crystal; symmetry; method; formation energy referenced to the Pmm2 phases of Zn2Cd2S3Se and Zn2Mg2S3Se [meV/atom]
Zn2MgCdS3Se; Pm; LDA; -0.912